DFT results

Formula; Symmetry; Case; Functional; Remark; Result
wurtzite aluminum nitride; P63mc, no. 186; vanadium replacing Al, spin-polarized, total moment 1 μB at charge state +1 and 2 μB at charge state 0; HISS + one-dimensional multiphonon theory with HSE06 coupling; "other routes probably dominate; depends on where the coupling is taken; such values missed their lab check badly, and real capture can be far faster"; direct nonradiative multiphonon hole capture cross section at room temperature, initial charge state 0 1.5e-21 cm²
cubic yttrium(III) oxide; -; Hf replacing Y (Hf_Y), at the Y site with 6 O neighbors (average distance 2.28 Å), spin moment 0 μB in the +1 charge state and 1 μB in the 0 charge state, with the +1 charge state in a metastable structure; r²SCAN + one-dimensional multiphonon theory with HSE06 coupling; "from an extrapolated curve; such values missed their lab check badly, and real capture can be far faster"; electron capture cross-section σn at room temperature via direct multiphonon emission, defect charge q = +1 before capture 2.5e-15 cm²
diamond cubic silicon; Fd-3m, no. 227; Sb–Si complex (Sb_Si–Si_i), spin-polarized, total moment 1 μB at charge state 0 and 0 μB at charge state -1; HSE06 + one-dimensional multiphonon theory; "it has rearranged away from the named sites; other routes probably dominate; such values missed their lab check badly, and real capture can be far faster"; "electron capture cross-section σn at room temperature via direct multiphonon emission, defect charge q = 0 before capture 1.4e-20 cm²; electron capture cross-section σn at 150 K via direct multiphonon emission, defect charge q = 0 before capture 4.3e-22 cm²; electron capture cross-section σn at 450 K via direct multiphonon emission, defect charge q = 0 before capture 1.5e-19 cm²; direct multiphonon electron capture coefficient at room temperature for the defect in charge state 0 2.9e-13 cm³/s; local Arrhenius activation energy of the electron-capture cross-section σn at about 300 K, trap charge 0 before capture 0.15 eV"
wurtzite zinc(II) oxide; P63mc, no. 186; Ir replacing Zn (Ir_Zn), spin-polarized, total moment 1 μB at charge state +2 and 2 μB at charge state +1; DD-r²SCAN + one-dimensional multiphonon theory with HSE06 coupling; "from an extrapolated curve; such values missed their lab check badly, and real capture can be far faster"; electron capture cross-section σn at room temperature via direct multiphonon emission, defect charge q = +2 before capture 4.3e-14 cm²
wurtzite GaN; P63mc; Si on Ga's site next to a vacancy of Ga, net spin 2 μB at charge 0 and 1 μB at charge -1; HISS + one-dimensional multiphonon theory with HSE06 coupling; "the spin is unsure; from an extrapolated curve; other routes probably dominate; such values missed their lab check badly, and real capture can be far faster"; direct nonradiative multiphonon hole capture cross section at room temperature, initial charge state -1 6.8e-19 cm²
m-zirconium oxide; -; Ti replacing Zr (Ti_Zr), spin-polarized, total moment 1 μB at charge state -1 and 2 μB at charge state -2; HISS + one-dimensional multiphonon theory with HSE06 coupling; such values missed their lab check badly, and real capture can be far faster; electron capture cross-section σn at room temperature via direct multiphonon emission, defect charge q = -1 before capture 3.4e-17 cm²
tetragonal strontium titanium oxide; I4/mcm, no. 140; Hg replacing Ti (Hg_Ti), total magnetization (μB): 1 for q = +1, 0 for q = 0, metastable minimum for q = +1; DD-r²SCAN + one-dimensional multiphonon theory with HSE06 coupling; "one charge is never the lowest (negative U); depends on the cell's size; may include a distortion of the host itself; other routes probably dominate; such values missed their lab check badly, and real capture can be far faster"; electron capture cross-section σn at room temperature via direct multiphonon emission, defect charge q = +1 before capture 2.5e-19 cm²
β-gallia; -; S–vacancy complex (S_O–V_Ga), mean bond lengths 1.84 Å to the 4 O neighbours of the Ga site and 1.87 Å to the 3 Ga neighbours of the O site, net magnetization 0 μB at charge +3 and 1 μB at charge +2; r²SCAN + one-dimensional multiphonon theory with HSE06 coupling; "it has rearranged away from the named sites; the same atoms are lower as another defect; one charge is never the lowest (negative U); one vibration describes it poorly; from an extrapolated curve; such values missed their lab check badly, and real capture can be far faster"; electron capture cross-section σn at room temperature via direct multiphonon emission, defect charge q = +3 before capture 1.2e-14 cm²
anatase TiO2; I41/amd; Sc on Ti's site, net spin 1 μB at charge 0 and 0 μB at charge -1; DD-r²SCAN + one-dimensional multiphonon theory with HSE06 coupling; "the same atoms are lower as another defect; the host also self-traps holes; from an extrapolated curve; near or past the s-wave limit, so it only shows fast capture; such values missed their lab check badly, and real capture can be far faster"; direct nonradiative multiphonon hole capture cross section at room temperature, initial charge state -1 4.1e-14 cm²
monoclinic HfO2; P21/c; Lu on Hf's site next to Lu on Hf's site, net spin 1 μB at charge -1 and 0 μB at charge -2, in a metastable form at charge -2; HSE06 + one-dimensional multiphonon theory; "one charge is never the lowest (negative U); the pair isn't bound at some charges; the host also self-traps holes; from an extrapolated curve; near or past the s-wave limit, so it only shows fast capture; such values missed their lab check badly, and real capture can be far faster"; "direct nonradiative multiphonon hole capture cross section at room temperature, initial charge state -2 4.8e-12 cm²; direct nonradiative multiphonon hole capture cross section at T = 150 K, initial charge state -2 1.1e-11 cm²; direct nonradiative multiphonon hole capture cross section at T = 450 K, initial charge state -2 2.8e-12 cm²; hole capture coefficient Cp at room temperature by direct multiphonon capture, initial charge state -2 3.2e-05 cm³/s; activation energy of the hole capture cross section near 300 K for charge state -2 -0.03 eV"
IGZO; P2/m, no. 10; Si–F complex (Si_Ga–F_i), cation-ordered cell, M = 1 μB at charge +1, M = 0 μB at charge 0, metastable structure in charge state 0; HISS + one-dimensional multiphonon theory with HSE06 coupling; "the same atoms are lower as another defect; one vibration describes it poorly; near or past the s-wave limit, so it only shows fast capture; such values missed their lab check badly, and real capture can be far faster"; direct nonradiative multiphonon hole capture cross section at room temperature, initial charge state 0 1.3e-14 cm²
germanium-I; -; C–P complex (C_Ge–P_Ge), spin-polarized, total moment 1 μB at charge state 0 and 0 μB at charge state -1; r²SCAN + one-dimensional multiphonon theory with HSE06 coupling; "the pair isn't bound at some charges; such values missed their lab check badly, and real capture can be far faster"; electron capture cross-section σn at room temperature via direct multiphonon emission, defect charge q = 0 before capture 3.7e-15 cm²
4H-silicon carbide; P63mc, no. 186; Ge–Ti complex (Ge_Si–Ti_Si), hk configuration on Si sites, total magnetic moment 0 μ_B for q = 0 and 1 μ_B for q = -1; r²SCAN + one-dimensional multiphonon theory with HSE06 coupling; "the pair isn't bound at some charges; one charge would lose its carrier to a band; such values missed their lab check badly, and real capture can be far faster"; electron capture cross-section σn at room temperature via direct multiphonon emission, defect charge q = 0 before capture 5e-20 cm²
beta-silicon nitride; P63/m, no. 176; Al–Si complex (Al_Si–Si_N), at the N site with 3 Si neighbors (average distance 1.73 Å), spin moment 0 μB in the 0 charge state and 1 μB in the -1 charge state, with the -1 charge state in a metastable structure; HISS + one-dimensional multiphonon theory with HSE06 coupling; "one charge is never the lowest (negative U); the pair isn't bound at some charges; near or past the s-wave limit, so it only shows fast capture; such values missed their lab check badly, and real capture can be far faster"; electron capture cross-section σn at room temperature via direct multiphonon emission, defect charge q = 0 before capture 3.8e-14 cm²
bixbyite indium sesquioxide; -; Ti–vacancy complex (Ti_In–V_In), on In bonded to 6 O at 2.18 Å on average and In bonded to 6 O at 2.19 Å on average, magnetization 2 μB per cell at charge +2 and 1 μB per cell at charge +1; r²SCAN + one-dimensional multiphonon theory with HSE06 coupling; "the same atoms are lower as another defect; one charge would lose its carrier to a band; the host also self-traps holes; from an extrapolated curve; the repulsion is overstated; such values missed their lab check badly, and real capture can be far faster"; direct nonradiative multiphonon hole capture cross section at room temperature, initial charge state +1 2.9e-23 cm²
HZO; Pc, no. 7; Au replacing Hf (Au_Hf), spin-polarized, total moment 1 μB at charge state -2 and 0 μB at charge state -3; DD-r²SCAN + one-dimensional multiphonon theory with HSE06 coupling; "it has rearranged away from the named sites; one vibration describes it poorly; depends on where the coupling is taken; such values missed their lab check badly, and real capture can be far faster"; electron capture cross-section σn at room temperature via direct multiphonon emission, defect charge q = -2 before capture 2.7e-23 cm²